Q: What does PBEsol + transition-state theory with r²SCAN vibrations give for V_Ti–V_Si complex in titanium disilicide [Cmcm] (remark: the same calculation in r2SCAN missed its lab check on diffusion in compounds; a lower path may exist)?
A: The log10 of the defect diffusion coefficient along the c axis in cm²/s at 300 °C is -20.2.

Task: estimate the LAK on r²SCAN geometries result for an O atom (bonded to 3 In at 2.05 to 2.13 Å) in amorphous In-Ga-Zn-O (In:Ga:Zn = 3:1:2) (pristine, quenched model 7) (remark: such values missed their lab check; a learned potential made the glass).
Answer: oxygen-17 quadrupolar coupling C_Q 3.35 MHz

Q: What does DFT (PBEsol) give for SrAu2Ga2 [P4/nmm] (relaxed using the r2SCAN functional)?
A: The Fermi velocity averaged over the Fermi surface is 7.23 ×10⁵ m/s.

Q: What does ωB97M-V/SMD//B3LYP-D4 give for the third transition state in the aqueous cleavage of the Si-Si bond of Si(SiH3)F2-SiH3 (a cluster model of silicon) by water (helped by F⁻) (3 further explicit waters, etchant at 1 mol/L, associative path; at this point: H transfer)?
A: The IAO net charge q(Si) of the central atom is 1.63 e and the IAO charge q(Si) of the leaving atom is -0.12 e.